First-principles data

We ran first-order quasi-harmonic phonons in HSE06 (with r²SCAN's k-mesh correction) on magnesium tantalum oxide (Mg3Ta6O11) (P-3m1, trigonal) and found that its volume at 300 K with vibrations by HSE06 is 11.87 Å³ per atom and its share of the positive part of the expansion at 300 K that modes with a negative Grüneisen parameter cancel, by HSE06 is 0.00 %.

We ran first-order quasi-harmonic phonons in HSE06 (with r²SCAN's k-mesh correction) on scandium indium sulfide (Sc2InS4) (C2/m, monoclinic) and found that its volume at 300 K with vibrations by HSE06 is 23.87 Å³ per atom and its share of the positive part of the expansion at 300 K that modes with a negative Grüneisen parameter cancel, by HSE06 is 15 %.